Crystal & Space group & Case & Functional & Remark & Result \\
\hline
hexagonal lanthanum(III) oxide & P$\bar{3}$m1, No. 164 & chromium atom occupying a lanthanum lattice site ($\mathrm{Cr_{La}}$), charge 0, spin 3/2, about Cs symmetry, nucleus: La with 7 O at 2.37 to 2.78 Å, 3.9 Å from the atom with the most spin, mean of 2 alike & HSE06 & - & net spin on the atom (in its Voronoi cell) 0.001 electrons \\
tetragonal strontium titanium oxide & I4/mcm, No. 140 & pair made of an aluminum atom occupying a titanium lattice site and a missing oxygen atom ($\mathrm{Al_{Ti}}$–$\mathrm{V_{O}}$), charge +2, spin 1/2, on the O site with 4 Sr and 2 Ti at a mean 2.49 Å, about C1 symmetry, nucleus: O with 1 Al at 1.85 Å, 1 Ti at 2.28 Å and 4 Sr at 2.70 to 2.93 Å, with the most spin, mean of 2 alike & HSE06 & some of the distortion may be the host's own & principal ¹⁷O hyperfine value (smallest in size) 24.8 MHz; principal ¹⁷O hyperfine value (middle in size) 26.4 MHz; principal ¹⁷O hyperfine value (largest in size) -201 MHz; core-polarization part of the isotropic ¹⁷O hyperfine coupling 65.2 MHz \\
cubic Sc2O3 & Ia-3 & Mg on Sc's site, on the Sc site with 6 O neighbours at a mean 2.12 Å, net spin 2 μB at charge +1 and 1 μB at charge 0 & r2SCAN & the same atoms are lower as another defect; one charge would lose its carrier to a band & mass-weighted displacement ΔQ between the charge states (+1/0) 1.41 amu^½ Å; largest displacement of an atom between the charge states (+1/0) 0.12 Å \\
rutile germanium oxide & - & pair made of an aluminum atom occupying a germanium lattice site and a nitrogen atom occupying an oxygen lattice site ($\mathrm{Al_{Ge}}$–$\mathrm{N_{O}}$), charge +1, spin 1/2, about C1 symmetry, nucleus: Al with 5 O at 1.76 to 1.97 Å and 1 N at 1.89 Å, part of the defect, 1.89 Å from the atom with the most spin & HSE06 & this charge is never the stable one & quadrupole coupling eQVzz/h of ²⁷Al 6.39 MHz; field-gradient asymmetry η 0.89; net spin on the atom (in its Voronoi cell) 0.000 electrons; net s spin on the atom (in its PAW sphere) -0.002 electrons; net p spin on the atom (in its PAW sphere) -0.001 electrons; net d spin on the atom (in its PAW sphere) 0.001 electrons \\
gas-phase ligand exchange Hf(N(CH3)2)3Cp + Si2H6 → HfH(N(CH3)2)2Cp + CH3N(CH3)SiH2SiH3 & - & - & transition-state theory with Eckart tunneling on r²SCAN-D4//ωB97X-D3(BJ) & not checked against measurements & log10 of the rate constant in cm³ molecule⁻¹ s⁻¹ (100 °C, high-pressure limit) -21.4; log10 of the rate constant in cm³ molecule⁻¹ s⁻¹ (200 °C, high-pressure limit) -20.2; log10 of the rate constant in cm³ molecule⁻¹ s⁻¹ (300 °C, high-pressure limit) -19.5; log10 of the rate constant in cm³ molecule⁻¹ s⁻¹ (400 °C, high-pressure limit) -18.9 \\
amorphous In-Ga-Zn oxide (In:Ga:Zn = 2:3:1) & - & O atom (bonded to 1 In and 2 Ga; 2.65 Å from the defect) at interstitial H (charge -1; as a hydroxyl; nearest metals In at 2.6 Å, Ga at 2.6 Å, In at 2.7 Å, Ga at 2.8 Å and In at 2.8 Å) & HSE06 on r²SCAN geometries & such values missed their lab check; a learned potential made the glass; metals trap two of the electrons, and in HSE06 such forms are almost never as stable as charge +1; includes a lasting rearrangement of the glass & quadrupole coupling C_Q of ¹⁷O 5.70 MHz \\
gallium zinc oxide (amorphous, 2 Ga per 1 Zn) & - & O atom (bonded to 2 Ga and 1 Zn; 3.26 Å from the defect) at interstitial H (charge -1; as H on metal; nearest metals Ga at 1.7 Å, Ga at 1.8 Å, Zn at 2.7 Å, Zn at 3.0 Å and Ga at 3.1 Å) & r2SCAN & not checked against measurements; a learned potential made the glass; usually not the lowest form at this charge; without the cell's charged background, about 0.2 eV higher per unit of positive charge; with the core hole its sign may differ & initial-state O 1s binding-energy shift (relative to its element's mean in the defect-free film) 0.10 eV; initial-state O 1s binding-energy shift (relative to the same atom without the defect) -0.41 eV \\
orthorhombic antimony(III) selenide & Pnma, No. 62 & interstitial silver atom ($\mathrm{Ag_{i}}$) & r²SCAN+rVV10 with HSE06 band edges & a lower state may be missing; less sure for a partly filled d or f shell & transition level above valence band (+1/-1) 1.08 eV; transition level below conduction band (+1/-1) 0.33 eV \\